First-principles data

CCSD(T)//ωB97X-D3(BJ) predicts that electron-impact ion-pair formation from gas-phase WOF2 giving WOF⁺ and F⁻ (remark: not checked against measurements) has a thermochemical threshold energy at 0 K of 11.58 eV. r2SCAN-D4//ωB97X-D3(BJ) predicts that the gas-phase dissociative ionization e⁻ + SbMe2(iPr) → SbMe2 + iPr⁺ + 2 e⁻ (remark: not checked against measurements) has a thermochemical threshold energy at 0 K of 9.40 eV.